Computed values

A Ti atom (in Cl3Ti; bonded to 3 Cl, and to 3 O of the surface) of the adsorbed product of the step O-H* + TiCl4 → O-TiCl3* + HCl on hydroxylated hexagonal La2O3(0001), with 10.0 OH per nm² (coverage 0.83 per nm²) was studied in r2SCAN on r2SCAN+rVV10 geometries (remark: one of several forms of this termination; the surface is metastable, as it has a lower form; the product may have lower forms; a little less sure, as it converged slowly), where its Bader charge of Ti (with the core hole, counting its charge) equals 1.93 e and its adsorbate's gain of Bader electrons with the core hole (which overstates the charge transfer) equals 0.74. A Ti dopant on a Mo site (Ti$_\text{Mo}$) in 2H-MoS$_2$ in P6$_3$/mmc (2H polytype, at the measured lattice, charge 0, atom: Ti with 6 S at 2.40 to 2.41 Å, part of the defect) was studied in DFT (r2SCAN), where its Bader charge of Ti (ground state) equals 1.61 e. A surface Ti atom (bonded to 5 O, and to F of the adsorbate; 1.7 Å below the adsorbate-free surface's top heavy atom; one of 2 alike) beside intact adsorbed SiF4 on hydroxyl-covered anatase TiO$_2$(001) with a terminal OH density of 4.7 × 10¹⁴ cm⁻² (adsorbate coverage of 0.78 per nm²) was studied in r2SCAN on r2SCAN+rVV10 geometries (remark: the real surface's full reconstruction is left out), where its Bader charge of Ti (ground state) equals 2.33 e, its Bader charge of Ti (with the core hole, counting its charge) equals 2.14 e and its range of the initial-state Ti 2p3/2 shifts over the like atoms (highest less lowest) equals 0.14 eV. Within DFT (r2SCAN), a Ti atom (bonded to 4 N at 1.93 to 2.19 Å and 1 C at 2.08 Å; bonded to the added C; 0.3 Å into the electrode from the electrode's outer plane) at C on O's site (1.0 Å outside the electrode's outer plane) in a stack of monoclinic HfO$_2$(010) sandwiched between TiN(001) electrodes with an excess of 7.5 O atoms/nm² (remark: one small model of the interface; includes a wider rearrangement of the stack; atoms move off their sites) is found to have a Bader charge of Ti (ground state) of 1.90 e. Within r2SCAN on r2SCAN+rVV10 geometries, a surface Ti atom (bonded to H and 7 Si, and to Si of the adsorbate; level with the adsorbate-free surface's top heavy atom) beside intact adsorbed SiH2(NHtBu)2 on TiSi$_2$(001) (Strukturbericht C54, clean surface) (adsorbate coverage of 0.64 per nm²) (remark: the thin slab distorts; the surface is metastable, as it has a lower form; at best metastable, as a reacted form is lower) is found to have a Bader charge of Ti (ground state) of 1.26 e and a Bader charge of Ti (with the core hole, counting its charge) of 0.86 e. Within DFT (r2SCAN), a Ti atom (bonded to 5 N at 1.98 to 2.47 Å, 1 O at 2.02 Å and 1 F at 2.05 Å; bonded to the added F; 0.3 Å outside the electrode's outer plane) at interstitial F (2.1 Å into the monoclinic ZrO2(010) from the electrode's outer plane) in a stack of monoclinic ZrO$_2$(010) sandwiched between TiN(001) electrodes with an excess of 5.5 O atoms/nm² (remark: one small model of the interface; includes a wider rearrangement of the stack) is found to have a Bader charge of Ti (ground state) of 2.10 e. A Ti atom (in C9H21O3Ti; bonded to 3 O, and to 2 O of the surface) of the adsorbed product of the step O-H* + Ti(OiPr)4 → O-Ti(OiPr)3* + iPrOH on hydroxylated w-ZnO(0001) with a bridging OH coverage of 5.6 nm⁻² (adsorbate coverage of 0.92 per nm²) was studied in r2SCAN on r2SCAN+rVV10 geometries (remark: the slab has an unscreened polarization field; the product may have lower forms), where its Bader charge of Ti (ground state) equals 2.23 e, its Bader charge of Ti (with the core hole, counting its charge) equals 2.02 e and its adsorbate's gain of Bader electrons with the core hole (which overstates the charge transfer) equals 0.54.